Computed values

At the PBEsol+DMFT level, TaFeNi2 in P4/mmm, no. 123 shows a largest long-lived d-shell local moment in the paramagnetic state of 0.590 μ_B, a largest instantaneous d-shell magnetic moment of 1.791 μ_B and a quasiparticle mass enhancement of 1.621. At the PBEsol+DMFT level, CV2 in P-3m1, no. 164 shows a largest long-lived d-shell local moment in the paramagnetic state of 0.089 μ_B, a largest instantaneous d-shell magnetic moment of 1.770 μ_B and a quasiparticle mass enhancement of 1.205. According to PBEsol+DMFT, Bf-TiB has a largest long-lived d-shell local moment in the paramagnetic state of 0.122 μ_B, a largest instantaneous d-shell magnetic moment of 1.575 μ_B and a quasiparticle mass enhancement of 1.139. At the PBEsol+DMFT level, RuN2 in Pnnm, no. 58 shows a largest long-lived d-shell local moment in the paramagnetic state of 0.148 μ_B, a largest instantaneous d-shell magnetic moment of 1.466 μ_B and a quasiparticle mass enhancement of 1.198. According to PBEsol+DMFT, 1T-VTe2 in P-3m1 has a largest long-lived d-shell local moment in the paramagnetic state of 0.951 μ_B, a largest instantaneous d-shell magnetic moment of 2.122 μ_B and a quasiparticle mass enhancement of 1.908. At the PBEsol+DMFT level, NiAu2Zn in P4/mmm shows a largest long-lived d-shell local moment in the paramagnetic state of 0.135 μ_B, a largest instantaneous d-shell magnetic moment of 0.956 μ_B and a quasiparticle mass enhancement of 1.389. At the PBEsol+DMFT level, VSe2 in P-3m1 (remark: not the ground state) shows a largest long-lived d-shell local moment in the paramagnetic state of 0.531 μ_B, a largest instantaneous d-shell magnetic moment of 1.914 μ_B and a quasiparticle mass enhancement of 1.525. At the PBEsol+DMFT level, TaTiCo2 in P4/mmm, no. 123 (1/1 superlattice) shows a largest long-lived d-shell local moment in the paramagnetic state of 0.547 μ_B, a largest instantaneous d-shell magnetic moment of 1.617 μ_B and a quasiparticle mass enhancement of 1.740.